## Al4Sb3As (space group P-43m), interstitial gold, ordered structure, atoms exchanged with the bulk elements
HSE06 results
remark: a lower state may be missing; not checked against measurements
formation energy with the Fermi level at midgap: 1.35 eV
most stable charge state with the Fermi level at midgap: 1 e
E_form at the VBM (q = +1): 0.64 eV
E_form at the VBM (q = 0): 1.71 eV
E_form at the VBM (q = -1): 2.83 eV

## MgZn7Se8 (space group F-43m), cobalt-on-magnesium substitution, ordered structure, atoms exchanged with the bulk elements
HSE06 results
remark: a hybrid suits this metal reservoir poorly; not checked against measurements
formation energy with the Fermi level at midgap: 1.09 eV
most stable charge state with the Fermi level at midgap: 0.00 e
E_form at the VBM (q = 0): 1.09 eV

## zinc-blende ZnS (space group F-43m), Ru on Zn's site, with the pure elements as reservoirs
HSE06 results
remark: a hybrid suits this metal reservoir poorly; not checked against measurements
formation energy with the Fermi level at midgap: 3.00 eV
most stable charge state with the Fermi level at midgap: 0.00 e
E_form at the VBM (q = +2): 1.18 eV
E_form at the VBM (q = +1): 1.69 eV
E_form at the VBM (q = 0): 3.00 eV
E_form at the VBM (q = -1): 5.15 eV

## zinc-blende boron monoarsenide, lead-on-boron substitution, each chemical potential set to the energy per atom of the pure element
HSE06 results
remark: not checked against measurements
formation energy with the Fermi level at midgap: 4.89 eV
most stable charge state with the Fermi level at midgap: 1 e
E_form at the VBM (q = +1): 3.98 eV
E_form at the VBM (q = 0): 5.63 eV

## ferroelectric LiTaO3 (space group R3c), Se on O's site, with the pure elements as reservoirs
rev-vdW-DF2 with HSE06 band edges results
remark: not checked against measurements
formation energy with the Fermi level at midgap: 5.65 eV
most stable charge state with the Fermi level at midgap: 2 e

## B4C (tetraboron carbide) (space group Cm), interstitial silver, each chemical potential set to the energy per atom of the pure element
rev-vdW-DF2 with HSE06 band edges results
remark: a lower state may be missing; not checked against measurements
formation energy with the Fermi level at midgap: 7.43 eV
most stable charge state with the Fermi level at midgap: 1 e

## Ge4Se3S (space group P-1), cadmium-on-germanium substitution, ordered alloy, 2i site coordinated by 1 S and 2 Se, average bond length 2.53 Å, elemental reservoirs
r2SCAN+rVV10 with HSE06 band edges results
remark: not checked against measurements
formation energy with the Fermi level at midgap: -0.44 eV
most stable charge state with the Fermi level at midgap: 0.00 e

## GaAlSb2 (space group P-4m2), iron-on-gallium substitution, ordered structure, atoms exchanged with the bulk elements
HSE06 results
remark: a hybrid suits this metal reservoir poorly; not checked against measurements
formation energy with the Fermi level at midgap: 0.98 eV
most stable charge state with the Fermi level at midgap: -1 e
E_form at the VBM (q = 0): 1.42 eV
E_form at the VBM (q = -1): 1.52 eV

## InAl3As4 (space group P-43m), interstitial platinum, ordered structure, atoms exchanged with the bulk elements
rev-vdW-DF2 with HSE06 band edges results
remark: a lower state may be missing; not checked against measurements
formation energy with the Fermi level at midgap: 1.43 eV
most stable charge state with the Fermi level at midgap: 0.00 e

## alpha-dibismuth tritelluride, hydrogen-on-tellurium substitution, 6c site, nearest neighbors 3 Bi + 2 Te, mean bond length 3.36 Å, elemental reservoirs with Δμ = 0
r2SCAN+rVV10 with HSE06 band edges results
remark: not checked against measurements
formation energy with the Fermi level at midgap: 1.82 eV
most stable charge state with the Fermi level at midgap: 1 e

## ScAl7N8 (space group Cm), interstitial gold, ordered structure, atoms exchanged with the bulk elements
HSE06 results
remark: a lower state may be missing; not checked against measurements
formation energy with the Fermi level at midgap: 5.75 eV
most stable charge state with the Fermi level at midgap: 1 e
E_form at the VBM (q = +3): 2.81 eV
E_form at the VBM (q = +1): 3.08 eV
E_form at the VBM (q = -1): 10.96 eV
E_form at the VBM (q = -2): 16.02 eV

## BiSbTe3 (space group P2/m), interstitial Au, an ordered alloy, with the pure elements as reservoirs
rev-vdW-DF2 with HSE06 band edges results
remark: an unsure finite-size correction; a lower state may be missing; not checked against measurements
formation energy with the Fermi level at midgap: 0.85 eV
most stable charge state with the Fermi level at midgap: 1 e

## HfZrO4 (hafnium zirconate) (space group P2_1), scandium-on-hafnium substitution, ordered structure, atoms exchanged with the bulk elements
HSE06 results
remark: a hybrid suits this metal reservoir poorly; not checked against measurements
formation energy with the Fermi level at midgap: 0.75 eV
most stable charge state with the Fermi level at midgap: -1 e
E_form at the VBM (q = +1): 1.49 eV
E_form at the VBM (q = -1): 3.62 eV

## luzonite Ga3AlAs4, indium-on-gallium substitution, ordered structure, atoms exchanged with the bulk elements
HSE06 results
remark: not checked against measurements
formation energy with the Fermi level at midgap: 0.38 eV
most stable charge state with the Fermi level at midgap: 0.00 e
E_form at the VBM (q = 0): 0.38 eV

## rutile germanium(IV) oxide, palladium-on-germanium substitution, each chemical potential set to the energy per atom of the pure element
HSE06 results
remark: a hybrid suits this metal reservoir poorly; not checked against measurements
formation energy with the Fermi level at midgap: 4.35 eV
most stable charge state with the Fermi level at midgap: 0.00 e
E_form at the VBM (q = 0): 4.35 eV
E_form at the VBM (q = -1): 7.25 eV

## sphalerite zinc monoselenide, potassium-on-zinc substitution, each chemical potential set to the energy per atom of the pure element
r2SCAN with HSE06 band edges results
remark: not converged with the cell's size; not checked against measurements
formation energy with the Fermi level at midgap: 1.38 eV
most stable charge state with the Fermi level at midgap: -1 e

## In3AlAs4 (space group P-43m), lithium-on-aluminum substitution, ordered structure, atoms exchanged with the bulk elements
r2SCAN+rVV10 with HSE06 band edges results
remark: not checked against measurements
formation energy with the Fermi level at midgap: 1.50 eV
most stable charge state with the Fermi level at midgap: -2 e

## cubic cadmium(II) telluride, fluorine-on-tellurium substitution, each chemical potential set to the energy per atom of the pure element
HSE06 results
remark: not checked against measurements
formation energy with the Fermi level at midgap: -1.44 eV
most stable charge state with the Fermi level at midgap: 1 e
E_form at the VBM (q = +1): -2.23 eV
E_form at the VBM (q = -1): 0.51 eV

## magnesium aluminium oxide spinel (space group Fd-3m), rhenium-on-aluminum substitution, each chemical potential set to the energy per atom of the pure element
HSE06 results
remark: a hybrid suits this metal reservoir poorly; not checked against measurements
formation energy with the Fermi level at midgap: 5.87 eV
most stable charge state with the Fermi level at midgap: 1 e
E_form at the VBM (q = +3): -0.22 eV
E_form at the VBM (q = +2): 0.58 eV
E_form at the VBM (q = +1): 2.27 eV
E_form at the VBM (q = 0): 6.89 eV

## Ga7AlAs8 (space group F-43m), ruthenium-on-gallium substitution, ordered-alloy cell, site 4a, As coordination number 4, mean distance to these As atoms 2.46 Å, with elemental reference states as the atomic chemical potentials
rev-vdW-DF2 with HSE06 band edges results
remark: not checked against measurements
formation energy with the Fermi level at midgap: 2.21 eV
most stable charge state with the Fermi level at midgap: 1 e

## Ge4SeS3 (space group P-1), tin-on-sulfur substitution, chemically ordered alloy, 2i position with 3 germanium neighbours averaging 2.43 Å away, growth most favourable to incorporation there, tin and sulfur chemical potentials of -0.47 and -0.6 eV with respect to their elemental values
r2SCAN+rVV10 with HSE06 band edges results
remark: not checked against measurements
formation energy with the Fermi level at midgap: 2.34 eV

## MgZnO2 (space group Pmc2_1), cadmium-on-zinc substitution, ordered structure, atoms exchanged with the bulk elements
rev-vdW-DF2 with HSE06 band edges results
remark: not checked against measurements
formation energy with the Fermi level at midgap: 1.23 eV
most stable charge state with the Fermi level at midgap: 0.00 e

## zinc-blende indium monoantimonide (space group F-43m), iodine-on-antimony substitution, each chemical potential set to the energy per atom of the pure element
r2SCAN+rVV10 with HSE06 band edges results
remark: an unsure finite-size correction; not checked against measurements
formation energy with the Fermi level at midgap: 0.08 eV
most stable charge state with the Fermi level at midgap: 2 e

## InAl7N8 (space group Cm), vanadium-on-indium substitution, ordered structure, atoms exchanged with the bulk elements
r2SCAN with HSE06 band edges results
remark: not checked against measurements
formation energy with the Fermi level at midgap: -2.05 eV
most stable charge state with the Fermi level at midgap: 1 e

## InAlP2 (space group P-4m2), Sr on In's site, with the pure elements as reservoirs
r2SCAN with HSE06 band edges results
remark: not checked against measurements
formation energy with the Fermi level at midgap: 0.40 eV
most stable charge state with the Fermi level at midgap: -1 e

## monoclinic As2Se3 (space group P21/c), Bi on As's site, on the 4e site with 3 Se neighbours at a mean 2.43 Å, with the pure elements as reservoirs
rev-vdW-DF2 with HSE06 band edges results
remark: not converged with the cell's size; not checked against measurements
formation energy with the Fermi level at midgap: -0.31 eV
most stable charge state with the Fermi level at midgap: 0.00 e

## 3R-MoS2 (space group R3m), Sr on Mo's site, with the pure elements as reservoirs
rev-vdW-DF2 with HSE06 band edges results
remark: not checked against measurements
formation energy with the Fermi level at midgap: 3.76 eV
most stable charge state with the Fermi level at midgap: -2 e

## GaAl3P4 (space group P-43m), Y on Al's site, an ordered alloy, with the pure elements as reservoirs
HSE06 results
remark: a hybrid suits this metal reservoir poorly; not checked against measurements
formation energy with the Fermi level at midgap: 0.10 eV
most stable charge state with the Fermi level at midgap: 0.00 e
E_form at the VBM (q = 0): 0.10 eV

## MgZnSe2 (space group P-4m2), interstitial Au, an ordered alloy, with the pure elements as reservoirs
r2SCAN+rVV10 with HSE06 band edges results
remark: a lower state may be missing; not checked against measurements
formation energy with the Fermi level at midgap: 1.71 eV
most stable charge state with the Fermi level at midgap: 1 e

## hexagonal molybdenum(IV) telluride, sodium-on-molybdenum substitution, each chemical potential set to the energy per atom of the pure element
r2SCAN+rVV10 with HSE06 band edges results
remark: not checked against measurements
formation energy with the Fermi level at midgap: 2.90 eV
most stable charge state with the Fermi level at midgap: -1 e

## alpha-TeO2 (space group P41212), Au on Te's site, with the pure elements as reservoirs
HSE06 results
remark: not checked against measurements
formation energy with the Fermi level at midgap: 3.53 eV
most stable charge state with the Fermi level at midgap: -1 e
E_form at the VBM (q = +1): 3.62 eV
E_form at the VBM (q = -1): 5.63 eV
E_form at the VBM (q = -2): 7.78 eV
E_form at the VBM (q = -3): 10.27 eV

## stibnite diantimony trisulfide (space group Pnma), iodine-on-sulfur substitution, substitutional on Wyckoff site 4c, surrounded by 3 antimony atoms at a mean 2.63 Å, atoms taken from and returned to the pure elements
HSE06 results
remark: not checked against measurements
formation energy with the Fermi level at midgap: 0.33 eV
most stable charge state with the Fermi level at midgap: 1 e
E_form at the VBM (q = +1): -0.59 eV
E_form at the VBM (q = -1): 2.21 eV